Simulation summary

[transition-state theory on ωB97M-V//r²SCAN+rVV10] amorphous TiO₂ with 4.1 OH/nm², functionalized by O-H* + MoOCl₄ → O-MoOCl₃* + HCl, H2 adsorbed, supercell area of 1.46 nm² (remark: not checked against measurements; one patch of a glass that a learned potential made): log10 k_des (k_des in s⁻¹) for desorption of the intact molecule at 150 °C = 12.6, log10 k_des (k_des in s⁻¹) for desorption of the intact molecule at 250 °C = 12.6, log10 k_des (k_des in s⁻¹) for desorption of the intact molecule at 350 °C = 12.6, log10 k_des (k_des in s⁻¹) for desorption of the intact molecule at 450 °C = 12.5
[transition-state theory on HSE06-D3(BJ)//r²SCAN+rVV10] amorphous WO3 with 4.1 OH per nm² (a model of tungsten's native oxide), carrying the product of O-H* + MoCp2H2 → O-MoH2(C5H5)* + CpH, H2 adsorbed, supercell area of 1.46 nm² (remark: not checked against measurements; one patch of a glass that a learned potential made): log10 k_des (k_des in s⁻¹) for desorption of the intact molecule at 150 °C = 12.9, log10 k_des (k_des in s⁻¹) for desorption of the intact molecule at 250 °C = 13.0, log10 k_des (k_des in s⁻¹) for desorption of the intact molecule at 350 °C = 13.1, log10 k_des (k_des in s⁻¹) for desorption of the intact molecule at 450 °C = 13.1
[rev-vdW-DF2//r²SCAN+rVV10] amorphous HfO₂ with 6.7×10¹⁴ OH/cm², reaction O-H* + Hf(MeCp)2Me(OMe) → O-Hf(MeCp)2Me* + MeOH (Hf(MeCp)2Me(OMe) = methoxo(methyl)bis(methylcyclopentadienyl)hafnium) at a full inhibitor layer of ethanol (bound by EtOH + OH* → C2H5O* + H2O; 5.9 per nm²), supercell area of 1.19 nm² (remark: not checked against measurements; a surface atom is drawn up, over an unknown barrier; one patch of a glass that a learned potential made): energy of the adsorbed products relative to the separated reactants = 1.40 eV
[transition-state theory on ωB97M-V//r²SCAN+rVV10] hydroxylated hexagonal La2O3(0001), with 10.0 OH per nm², reaction [C4H9S]* + Ru(tmm)(CO)3 → [C4H9S]Ru(tmm)(CO)2* + CO (Ru(tmm)(CO)3 = tricarbonyl(trimethylenemethane)ruthenium) at a full inhibitor layer of butanethiol (bound by BuSH + OH* → C4H9S* + H2O; 5.8 per nm²), 1.20 nm² cell, gas at 10 Pa (remark: not checked against measurements; from a constrained structure, not a true saddle; the final products' energy is unknown; the slab has a lower form; the surface has many forms, and lower ones may exist; with estimated vibrations): log10 of the net rate per site in s⁻¹ at 150 °C, ignoring competing reactions = -70.4, log10 of the net rate per site in s⁻¹ at 250 °C, ignoring competing reactions = -57.2, log10 of the net rate per site in s⁻¹ at 350 °C, ignoring competing reactions = -48.2
[transition-state theory on r²SCAN+rVV10] clean Ru(0001), tetrakis(ethylmethylamido)hafnium adsorbed on a full inhibitor layer of pyridine (bound by pyridine → pyridine*; 2.5 per nm²), supercell area of 1.57 nm² (remark: not checked against measurements; with estimated vibrations): Arrhenius activation energy for molecular desorption (250 °C) = 0.95 eV, log10 of the pre-exponential factor for molecular desorption in s⁻¹ at 250 °C = 20.4, log10 k_des (k_des in s⁻¹) for desorption of the intact molecule at 150 °C = 9.1, log10 k_des (k_des in s⁻¹) for desorption of the intact molecule at 250 °C = 11.3, log10 k_des (k_des in s⁻¹) for desorption of the intact molecule at 350 °C = 12.8
[HSE06-D3(BJ)//r²SCAN+rVV10] hydroxylated (0001) surface of wurtzite ZnO with 5.6 bridging OH groups per nm², reaction O-H* + Hf(NMe2)4 → O-Hf(NMe2)3* + HNMe2 (Hf(NMe2)4 = tetrakis(dimethylamido)hafnium) at a full inhibitor layer of (dimethylamino)trimethylsilane (bound by SiMe3(NMe2) + H* → SiC3H9* + C2H7N; 2.8 per nm²), less one molecule per cell,, supercell area of 1.44 nm² (remark: not checked against measurements; other bonds change too; the polar slab has an unscreened field): energy of the transition state with respect to the separated reactants = -1.26 eV, activation barrier from the adsorbed state = 0.59 eV, ETS(inhibited) − ETS(uninhibited), each at its best site = 1.81 eV, energy of the adsorbed products relative to the separated reactants = -1.58 eV, energy of the separated products relative to the separated reactants = -1.32 eV
[transition-state theory on optB88-vdW//r²SCAN+rVV10] bare cubic TaN(100), distorted, reaction Si(nPr)(OMe)3 → C6H15O3Si* + H* (by C-H scission, on the surface's metal atoms; Si(nPr)(OMe)3 = trimethoxy(propyl)silane), 1.54 nm² cell, gas at 10 Pa (remark: r2SCAN+rVV10 missed its lab check on sticking probabilities; a structure isn't fully relaxed; assumes that the H is carried off; its electronic state is in doubt; the ideal slab's distortion is peculiar to this cell): log10 of the net rate per site in s⁻¹ at 150 °C, ignoring competing reactions = -2.8, log10 of the net rate per site in s⁻¹ at 250 °C, ignoring competing reactions = -0.1, log10 of the net rate per site in s⁻¹ at 350 °C, ignoring competing reactions = 1.8, log10 of the net rate per site in s⁻¹ at 450 °C, ignoring competing reactions = 3.2
[r²SCAN+rVV10] clean W(110), HfCl4 adsorbed on a full inhibitor layer of (dimethylamino)dimethyl(3,3,3-trifluoropropyl)silane (bound by SiMe2(C2H4CF3)(NMe2) → SiC6H13NF3* + CH3*; 1.3 per nm²), less one molecule per cell,, supercell area of 1.48 nm²: shortest chlorine–tungsten distance, from the molecule to the surface = 2.52 Å, shortest hafnium–tungsten distance, from the molecule to the surface = 2.75 Å, vertical position of the precursor's Hf atom relative to the topmost non-hydrogen atom of the unperturbed layer, positive above = -2.5 Å, adsorbate net charge from Bader analysis = -0.77 e